When YThB5 (11-1) (C2/c) is calculated with DFT-r2SCAN, the surface energy is 1.9 J/m².
When ScAsS (102) (P4/nmm) is calculated with DFT-r2SCAN, the surface energy is 0.2 J/m².
We ran DFT-r2SCAN on the (010) surface of CdZnAs4 (P21/c) and found that its surface energy is 0.5 J/m².
When the (110) surface of BiFeO3 (Cc) is calculated with r2SCAN+U, the surface energy is 0.9 J/m².
We ran r2SCAN+rVV10 on InSn2Cl5 (001) (I4/mcm) and found that its surface energy is 0.2 J/m².
We ran DFT-r2SCAN on Ca4LaBiTa2O12 (1-12) (P1) and found that its surface energy is 1.2 J/m².
When the (001) surface of TaSiAs (P4/nmm) is calculated with DFT-r2SCAN, the surface energy is 0.9 J/m².
We ran DFT-r2SCAN on the (13-3) surface of AuSi2P3 (Cc) and found that its surface energy is 0.7 J/m².